DFT results

compound; system; functional; remark; result
methyl-functionalized amorphous SiO2 (model of SiOCH) with 2.8 Si-CH3/nm² and 1.4 OH/nm²; "reaction Ru(tmm)(CO)3 → Ru(tmm)(CO)2* + CO (Ru(tmm)(CO)3 = tricarbonyl(trimethylenemethane)ruthenium) at a full inhibitor layer of 1,3-dimethylimidazol-2-ylidene (bound by IMe + H* → C5H9N2*; 0.7 per nm²), 1.45 nm² slab cell, gas phase at 10 Pa"; transition-state theory on r2SCAN+rVV10; "not checked against measurements; one patch of a glass that a learned potential made; the slab may have a lower form; with estimated vibrations"; "Arrhenius activation energy of desorption of the gaseous product (250 °C) 0.17 eV; log10 of the prefactor of desorption of the gaseous product in s⁻¹ (250 °C) 14.0; log10 of the rate constant of desorption of the gaseous product in s⁻¹ (250 °C) 12.4"
β-Si3N4(0001) with 6.0 OH/nm² and 6.0 NH/nm²; "reaction [C4H12NSi]* + Ru(tmm)(CO)3 → [C4H12NSi]Ru(tmm)(CO)2* + CO (Ru(tmm)(CO)3 = tricarbonyl(trimethylenemethane)ruthenium) at a full inhibitor layer of bis(dimethylamino)dimethylsilane (bound by SiMe2(NMe2)2 + H* → SiC4H12N* + C2H7N; 2.0 per nm²), 1.50 nm² slab cell, gas phase at 10 Pa"; transition-state theory on ωB97M-V//r2SCAN+rVV10; "not checked against measurements; the slab has a lower form; with estimated vibrations"; "Arrhenius activation energy of desorption of the gaseous product (250 °C) 0.14 eV; log10 of the rate constant of desorption of the gaseous product in s⁻¹ (250 °C) 12.8"